[r2SCAN-D4/SMD//B3LYP-D4] aqueous cleavage of the Si-O bond of Si(OSi(OH)3)2F-OSi(OH)3 (a cluster model of SiO2) by HF2⁻, 3 extra explicit H2O, [etchant] = 1 M, associative pathway (remark: this method missed its lab check): Gibbs free energy barrier at 25 °C (largest rise from the reactants or any preceding minimum) = 48.8 kJ/mol, log10 of the Eyring rate constant per bond (s⁻¹) at 25 °C and 1 M etchant = 4.3